DFT results

rhombohedral YOF in R-3m, #166, Ni interstitial defect (Ni_i) by r²SCAN => net atomic charge of Ni from Bader analysis, defect charge state +4 1.33 e, net atomic charge of Ni from Bader analysis, defect charge state +3 1.20 e, net atomic charge of Ni from Bader analysis, defect charge state +2 1.07 e, net atomic charge of Ni from Bader analysis, defect charge state +1 0.73 e, net atomic charge of Ni from Bader analysis, defect charge state 0 0.23 e, net atomic charge of Ni from Bader analysis, defect charge state -2 -0.55 e
bare NiO(100), top Ni atom (originally bonded to 5 O) carrying 2 Cl and 2 CO (the surface has 2 H on its O atoms), 1.38 nm² cell by r²SCAN+rVV10 (remark: a state may be metastable; another spin state is close in energy; electrons also move or pair) => Bader charge of the Ni atom 0.86 e, sum of the Bader charges of the ligands -1.58 e, Ni atom outward displacement 2.26 Å, shortest Ni-surface bond distance, d_min 2.13 Å, number of bonds anchoring the nickel atom to the surface that remain 1